Compound & Case & Theory & Remark & ΔE$_{coads}$, both molecules before reaction, negative means bound [eV] & Overall reaction energy, from separated reactants to separated products [eV] & ΔE$_{rxn}$ from the separated reactants to the separated products, at the most favourable site found [eV] & Reaction energy ΔE, separated reactants → adsorbed products (before desorption) [eV] & Total desorption energy of the two gaseous products [eV] \\
\hline
α-cristobalite SiO2(101) with 4.9 single silanols per nm² & reaction O-SiH2(NEt2)* + H2O + H2O → O-SiH2(OH)* + HNEt2 + H2O (co-reactant's ligand exchange; following O-H* + SiH2(NEt2)2 → O-SiH2(NEt2)* + HNEt2; the grafted Si is bonded to one O of the surface), 1.63 nm² cell & HSE06-D3(BJ)//r2SCAN+rVV10 & not checked against measurements & -1.11 & -0.40 & -0.45 & -1.12 & 0.72 \\